Within HSE06, aluminium antimonate (space group I41md, no. 109) is found to have a calculated electronic band gap of 3.46 eV.

Within r²SCAN+D4, NbVO5 (space group Pmn21) is found to have an enthalpy of formation of -2.69 eV atom⁻¹.

TlGe2SbSe6 (space group P1, no. 1) was studied in r²SCAN+rVV10, where its static dielectric constant κ equals 18.8.

Within r²SCAN+rVV10 with independent particles and HSE06's gap, at long wavelengths, Li8Ta2O5F4 (space group P2/m, no. 10) is found to have an independent-particle birefringence Δn in the long-wavelength limit of 0.480 and an index of refraction n(λ → ∞) at the independent-particle level of 2.09.

Within HSE06, Cs2PoSe2 (space group Immm, no. 71) is found to have a calculated electronic band gap of 1.09 eV.

Ba3PI3 (space group Pm-3m, no. 221) was studied in DD-RSH-CAM with spin-orbit coupling, where its calculated electronic band gap equals 1.84 eV.

Within r²SCAN+rVV10, RbBS8 (space group C2, no. 5) is found to have an atomic volume of 24.5 A^3/atom.

Measurements on SnWO4 (phase not stated) find a formation enthalpy of -1163 kJ/mol (298 K). Within HSE06, stannous tungstate (space group I41/a, no. 88) is found to have an enthalpy of formation of -1.77 eV atom⁻¹.

Within r2SCAN, LiTiNb2In2 intermetallic (space group P4/mmm, no. 123) is found to have an enthalpy of formation of -0.10 eV atom⁻¹.

PdCuAl4 intermetallic (space group P4/mmm, no. 123) was studied in r²SCAN, for the best-conducting or the mean polarisation, where its ħω_p of the lowest plasmon (most conductive polarisation or polarisation average) equals 16.43 eV.

SrIn8 (space group I4/mmm) was studied in r2SCAN, where its total magnetic moment per atom equals 0.00 Bohr magnetons per atom.

Within r2SCAN, TbAl2Ge2 (space group P-3m1) is found to have an enthalpy of formation of -0.50 eV atom⁻¹.